{"formula": "HfSnS4", "sg": "P2/m", "xc": "HSE12s", "remark": "doubtful: it includes the strain energy of another functional's geometry", "enthalpy of mixing ΔH_mix from the P-3m1 end members HfS2 and SnS2 [meV atom⁻¹]": 53.13}